1. amorphous Ta₂O₅ with 4.7 OH/nm², reaction O-H* + HfCp2Me2 → O-Hf(C5H5)Me2* + CpH (HfCp2Me2 = bis(cyclopentadienyl)dimethylhafnium), in-plane cell area 1.27 nm², pressure of the gas 10 Pa: transition-state theory on r2SCAN+rVV10 (remark: this method missed its lab check on sticking probabilities; one patch of a glass that a learned potential made; the slab has a lower form; with estimated vibrations) log10 of the forward prefactor in s⁻¹ at 250 °C, with the adsorbed state as the initial state 12.5, log10(k/s⁻¹) from the adsorbed state at 250 °C -0.7
2. gas-phase dissociation SnH(vinyl) → SnH + C2H3: r2SCAN-D4//ωB97X-D3(BJ) (remark: not checked against measurements) BDE at 0 K 2.52 eV
3. hcp Re, cell and coordinates from the r²SCAN meta-GGA: r2SCAN + spin-orbit coupling + Boltzmann transport with a constant mean free path (remark: the same calculation in r2SCAN missed its lab check; the lattice has imaginary phonons at 295 K in one or more functionals) Hall carrier density at 295 K from the absolute value of the average Hall coefficient 4.17 ×10²² cm⁻³, carrier Hall mobility normalised to a mean free path of 1 nm at 295 K 1.89 cm² V⁻¹ s⁻¹
4. MoCl₄(g) + 4/3 Si₃H₈(g) → MoSi₂(s) + 2 SiCl₂(g) + 16/3 H₂(g): optB88-vdW//rev-vdW-DF2 (remark: this method missed its lab check, putting depositions too far uphill) reaction energy (electronic) -1.34 eV, free energy of reaction, ΔGr, at 200 °C and a partial pressure of 1 bar for each gas -4.12 eV, free energy of reaction, ΔGr, at 300 °C and a partial pressure of 1 bar for each gas -4.64 eV, free energy of reaction, ΔGr, at 400 °C and a partial pressure of 1 bar for each gas -5.15 eV
5. adsorbed layer of CN on Al-terminated Al₃Ta(110), cell cross-section 1.4 nm^2: optB88-vdW//rev-vdW-DF2 (remark: not checked against measurements; the surface itself rearranges; at best metastable in rev-vdW-DF2; may be far too high, as forms that rebuild the surface were set aside) integral formation energy per adsorbate at 9.3 nm⁻² coverage, vs. CH₄(g), NH₃(g) and H₂(g) 2.16 eV
6. the gas-phase oxidative addition Pt(CH3)2 + SiH2Cl2 → Pt(SiH2Cl)(CH3)2Cl: CCSD(T)//ωB97X-D3(BJ) (remark: the same calculation in ωB97M-V missed its lab check on transition metals' reaction enthalpies) H(products) − H(reactants) at 298 K -87.3 kJ mol⁻¹
7. gaseous ReMe3, name: trimethylrhenium: ωB97X-D3(BJ) vibrational zero-point energy 2.835 eV
8. reaction Ru(EtCp)(dmpd)* → Ru(CH3C(CH)CHC(CH2)CH3)(EtCp)* + H* on Ru(0001) precovered with 10.1 H per nm², 1.59 nm² cell, dmpd: 2,4-dimethylpentadienyl: harmonic transition-state theory on r2SCAN+rVV10//rev-vdW-DF2 (remark: the same calculation in rev-vdW-DF2 missed its lab check on clean surfaces' barriers; the search may have missed a lower arrangement of the layer; may be too fast, as any rise to the separated fragments isn't counted) log10 of the rate constant of the forward reaction in s⁻¹ at 200 °C 9.3, log10 of the rate constant of the forward reaction in s⁻¹ at 300 °C 9.9, log10 of the rate constant of the forward reaction in s⁻¹ at 400 °C 10.4